DFT results

formula & symmetry & case & method & remark & mean density of states in a window of roughly ±0.2 eV centred on E$_F$ [states/eV per atom] \\
\hline
SrZn$_2$Sn$_2$ & #11 & (010) slab, 6.8 Å film & DFT-HSE06 & doubtful & 0.355 \\